Task: estimate the DD-PBE0 on HSE06 geometries result for the Al-F pair (Al_Hf–F_O) in ordered Hf0.5Zr0.5O2 (Pc) (polar orthorhombic phase, Hf and Zr in alternate (001) planes, charge +1, spin 1/2, on the O site with 2 Hf and 1 Zr at a mean 2.11 Å, about C1 symmetry, nucleus: O with 2 Hf at 2.01 to 2.20 Å and 1 Zr at 2.16 Å, 2.72 Å from the atom with the most spin) (remark: a lower, rearranged state exists).
Answer: ¹⁷O A_iso -5.20 MHz, uniaxial hyperfine constant b of the oxygen-17 nucleus (A∥ = a + 2b) -6.23 MHz, ¹⁷O NQCC 1.68 MHz and N↑ − N↓ in the atom's Voronoi cell 0.034 electrons

Task: estimate the DFT-HSE06 result for Lu on Hf's site next to Ta on Hf's site in monoclinic HfO2 (P21/c) (charge -1, spin 1/2, about C1 symmetry, nucleus: O with 3 Hf at 2.11 to 2.27 Å and 1 Ta at 2.20 Å, 2.2 Å from the atom with the most spin).
Answer: ¹⁷O A_iso 0.47 MHz, uniaxial hyperfine constant b of the oxygen-17 nucleus (A∥ = a + 2b) -3.96 MHz, N↑ − N↓ in the atom's Voronoi cell 0.040 electrons and integrated p spin density inside the atomic PAW sphere 0.008 electrons

Q: What does DD-PBE0 on HSE06 geometries give for Mg substituting for Ge in α-quartz GeO2 (P3121) (charge +1, spin 3/2, about C2 symmetry, nucleus: O with 1 Ge at 1.82 Å and 1 Mg at 1.97 Å, with the most spin, mean of 2 alike) (remark: a lower, rearranged state exists; the ground state is unsure)?
A: The ¹⁷O A_iso is -17.0 MHz, the uniaxial hyperfine constant b of the oxygen-17 nucleus (A∥ = a + 2b) is -45.6 MHz, the ¹⁷O NQCC is -15.2 MHz and the N↑ − N↓ in the atom's Voronoi cell is 0.944 electrons.

Q: What does r2SCAN on HSE06 geometries give for C on O's site next to Nb on Zr's site in monoclinic ZrO2 (P21/c) (charge -2, spin 1/2, on the O site with 4 Zr at a mean 2.21 Å, about C1 symmetry, nucleus: O with 2 Zr at 2.03 to 2.12 Å and 1 Nb at 2.11 Å, 2.11 Å from the atom with the most spin) (remark: in a test radical the isotropic part was over 25% off the all-electron value)?
A: The ¹⁷O A_iso is 0.64 MHz and the uniaxial hyperfine constant b of the oxygen-17 nucleus (A∥ = a + 2b) is -1.47 MHz.

Q: What does PBEsol on HSE06 geometries give for As substituting for O in bixbyite In2O3 (charge +2, spin 1/2, about C1 symmetry, nucleus: O with 4 In at 2.14 to 2.24 Å, 3.56 Å from the atom with the most spin) (remark: this charge is never the stable one)?
A: The ¹⁷O A_iso is -10.2 MHz, the uniaxial hyperfine constant b of the oxygen-17 nucleus (A∥ = a + 2b) is -5.93 MHz, the ¹⁷O NQCC is 1.48 MHz and the N↑ − N↓ in the atom's Voronoi cell is 0.042 electrons.

Q: What does r2SCAN on HSE06 geometries give for the C-Na pair (C_Si–Na_i) in α-quartz SiO2 (P3221) (charge 0, spin 1/2, about C1 symmetry, nucleus: O with 1 C at 1.32 Å and 1 Si at 1.61 Å, 1.32 Å from the atom with the most spin) (remark: in a test radical the isotropic part was over 25% off the all-electron value)?
A: The ¹⁷O A_iso is -93.2 MHz and the uniaxial hyperfine constant b of the oxygen-17 nucleus (A∥ = a + 2b) is -14.6 MHz.

Q: What does DFT-HSE06 give for the Ca-vacancy pair (Ca_Al–v_O) in sapphire (Al2O3) (charge +2, spin 1/2, about C1 symmetry, nucleus: O with 4 Al at 1.86 to 2.00 Å, 2.61 Å from the atom with the most spin)?
A: The ¹⁷O A_iso is -2.19 MHz, the uniaxial hyperfine constant b of the oxygen-17 nucleus (A∥ = a + 2b) is -5.13 MHz, the ¹⁷O NQCC is 2.36 MHz, the quadrupole asymmetry parameter is 0.61, the N↑ − N↓ in the atom's Voronoi cell is 0.026 electrons and the spin-up minus spin-down s occupation in the atom's PAW sphere is 0.001 electrons.

Task: estimate the r2SCAN on HSE06 geometries result for the Ag-Mg pair (Ag_Zn–Mg_Zn) in zinc oxide ZnO (charge +1, spin 1, about C1 symmetry, nucleus: O with 3 Zn at 1.96 to 2.01 Å and 1 Ag at 2.08 Å, 2.08 Å from the atom with the most spin) (remark: in a test radical the isotropic part was over 25% off the all-electron value).
Answer: ¹⁷O A_iso -16.0 MHz and uniaxial hyperfine constant b of the oxygen-17 nucleus (A∥ = a + 2b) -11.6 MHz

Task: estimate the PBEsol on HSE06 geometries result for Pt on Ti's site in rutile TiO2 (P42/mnm) (charge +2, spin 1, about C1 symmetry, nucleus: O with 3 Ti at 1.92 to 1.99 Å, 2.77 Å from the atom with the most spin, mean of 2 alike).
Answer: ¹⁷O A_iso -0.77 MHz, uniaxial hyperfine constant b of the oxygen-17 nucleus (A∥ = a + 2b) -1.85 MHz and N↑ − N↓ in the atom's Voronoi cell 0.022 electrons

Task: estimate the PBEsol on HSE06 geometries result for Al on Si's site next to P on Si's site in HfSiO4 (I41/amd) (charge +1, spin 1/2, about Cs symmetry, nucleus: O with 1 Si at 1.63 Å and 2 Hf at 2.11 to 2.31 Å, 2.77 Å from the atom with the most spin, mean of 2 alike).
Answer: ¹⁷O A_iso -2.77 MHz, uniaxial hyperfine constant b of the oxygen-17 nucleus (A∥ = a + 2b) -7.07 MHz, ¹⁷O NQCC 2.34 MHz and N↑ − N↓ in the atom's Voronoi cell 0.044 electrons

Task: estimate the r2SCAN on HSE06 geometries result for the Hf-N pair (Hf_Y–N_O) in C-type Y2O3 (charge +1, spin 1/2, on the Y site with 6 O at a mean 2.28 Å, about C1 symmetry, nucleus: O with 1 Hf at 2.11 Å and 3 Y at 2.36 to 2.38 Å, 2.77 Å from the atom with the most spin) (remark: in a test radical the isotropic part was over 25% off the all-electron value).
Answer: ¹⁷O A_iso -21.0 MHz and uniaxial hyperfine constant b of the oxygen-17 nucleus (A∥ = a + 2b) -9.67 MHz

Q: What does r2SCAN on HSE06 geometries give for the H-H pair (H_i–H_i) in zircon (ZrSiO4) (charge +1, spin 1/2, about C1 symmetry, nucleus: O with 1 Si at 1.61 Å and 2 Zr at 2.17 to 2.20 Å, 2.17 Å from the atom with the most spin) (remark: this charge is never the stable one; in a test radical the isotropic part was over 25% off the all-electron value)?
A: The ¹⁷O A_iso is 0.61 MHz and the uniaxial hyperfine constant b of the oxygen-17 nucleus (A∥ = a + 2b) is -1.99 MHz.